First-principles data

| formula | space group | case | theory | result |
|---|---|---|---|---|
| LiSr2BiSe | P21/m | - | r²SCAN | B$_{0}$ 35 GPa |
| orthorhombic AgPtO$_{3}$ | Cmmm, No. 65 | (0 1 0) face, slab: large | r²SCAN | r²SCAN adsorption energy of O 2.95 eV; adsorption energy of OOH calculated with the r²SCAN functional 3.61 eV; r²SCAN adsorption energy difference ΔE_O − ΔE_OOH -0.65 eV |
| monoclinic YMnFeO$_{4}$ | C2/m, No. 12 | - | r²SCAN | G 55 GPa; elastic modulus (E) 145 GPa |
| tetragonal LiRhGeO$_{4}$ | P4$_{1}$22, No. 91 | - | HSE06 | magnetic moment 0.00 Bohr magnetons per atom |
| B3 magnesium telluride | - | - | the study of doping limits (r²SCAN, against HSE06's band edges) | p-type pinning level E$_{pin}$ − E$_{VBM}$ 0.26 eV; E$_{C}$ − E$_{F}$ at the n-type doping limit -0.12 eV |
| monoclinic Sn$_{4}$Se$_{3}$S$_{5}$ | Cm, No. 8 | - | r²SCAN+rVV10 | B$_{0}$ 45 GPa |
| Ca2Ni5O12 | P-1 | - | r²SCAN+U | density ρ 4.40 g/cc; energy above the lowest-energy combination of other phases 61 meV atom⁻¹ |
| cubic MoFeSn | F$\bar{4}$3m, No. 216 | - | r²SCAN | density ρ 9.00 g/cc; energy above the lowest-energy combination of other phases 228 meV atom⁻¹; cohesive energy 4.29 eV per atom |
| CsPd3Se3 | Fmmm | - | r²SCAN | density ρ 5.93 g/cc; energy above the lowest-energy combination of other phases 122 meV atom⁻¹; cohesive energy 3.49 eV per atom; DOS at the Fermi level 0.44 per eV per atom |
| cubic Ag$_{24}$TaO$_{4}$(PO$_{4}$)$_{7}$ | I23, No. 197 | - | r²SCANh | E$_{form}$ -1.26 eV per atom |
| LuHf2ZrN5 | Cmc21 | - | r²SCAN | cell volume per atom 12.4 Å³ per atom |
| Li2Zr3N4 | P3m1 | - | r²SCAN | E$_{form}$ -1.48 eV per atom |
| tetragonal potassium gallium disulfide | I$\bar{4}$2d, No. 122 | (1 1 0) face | r²SCAN | surface energy 0.37 J/m² |
| rhombohedral CsScSe$_{2}$ | R3m, No. 160 | (11$\bar{2}$0) face | r²SCAN | surface energy 0.36 J/m² |
| orthorhombic CsCdScSe$_{3}$ | Cmcm, No. 63 | - | r²SCAN | E$_{form}$ -1.47 eV per atom |
| triclinic LiWO$_{2}$ | P$\bar{1}$, No. 2 | - | r²SCAN | E$_{form}$ -1.96 eV per atom |